Computed values

Task: estimate the PET-MAD-S 1.6+D3(BJ) (machine-learned potential) result for Al3AsSb2 (space group P3m1, No. 156) (+3% (11-20) biaxial strain).
Answer: energy relative to the unstrained cell 16.80 meV/atom and mean in-plane stress, positive in tension 3.311 GPa